DFT results

According to rev-vdW-DF2, the Cl-transfer step Al(CH3CH(CH2)CH3)3* + CuCl* → Al(CH3CH(CH2)CH3)3Cl* + Cu* on Al/Cu-terminated η2-CuAl(001) (b < c < a axis setting) (remark: this method puts whole depositions too far uphill; a pose with a barely broken bond is lower) has a reaction energy (each species adsorbed separately) of 0.31 eV.
According to r2SCAN+rVV10//rev-vdW-DF2, dissociation of adsorbed CH2CH into adsorbed CH2 and CH on the (101) surface of θ-CuAl2, Al/Cu-terminated (remark: not checked against measurements) has a reaction energy (each species adsorbed separately) of 0.68 eV.
At the rev-vdW-DF2 level, the reaction SiBrI* → SiI* + Br* on Si-terminated Mo5Si3(110) (remark: not checked against measurements) shows a reaction energy (each species adsorbed separately) of -0.49 eV.
According to RPBE//rev-vdW-DF2, the reaction Hf(N(CH3)2)2Cp(NH)* → Hf(N(CH3)2)Cp(NH)* + N(CH3)2* on Hf/N-terminated HfN(100) (remark: this method puts whole depositions too far uphill) has a reaction energy (each species adsorbed separately) of -0.68 eV.
According to optB88-vdW//rev-vdW-DF2, the surface reaction H2* + I* → HI* + H* on the Si/Ti-terminated Ti5Si3(0001) surface (remark: not checked against measurements; the program warned about an electronic state) has a reaction energy (each species adsorbed separately) of 1.17 eV.
According to optB88-vdW//rev-vdW-DF2, CHCCHCC* dissociation to CCCHCC* and H* on the Al/Co-terminated CoAl(110) surface at a preadsorbed AlCl coverage of 5.5 nm⁻² (surface cell area 0.91 nm²) (remark: not checked against measurements; an adsorbed state may be short-lived) has a reaction energy (each species adsorbed separately) of -0.09 eV.
At the RPBE//r2SCAN+rVV10 level, the reaction SbH2* → SbH* + H* (decomposition of an adsorbed fragment; the group's H moves to a surface Ge atom that is bonded to its site, and its Sb atom bonds to a surface Ge atom that is bonded to its site) at neighbouring atoms of two dimers in one row (Ge-SbH2 and Ge-H) on otherwise clean germanium (001)-(2×1) surface (2.56 nm² surface cell) (remark: not checked against measurements; a state with two lone dangling bonds may have a lower, spin-polarized form) shows a reaction energy of -0.17 eV.
At the optB88-vdW//rev-vdW-DF2 level, MoI3* → MoI2* + I* on the Si-terminated (10-11) surface of hexagonal MoSi2 (remark: this method puts whole depositions too far uphill; the surface itself rearranges) shows a reaction energy (each species adsorbed separately) of -0.37 eV.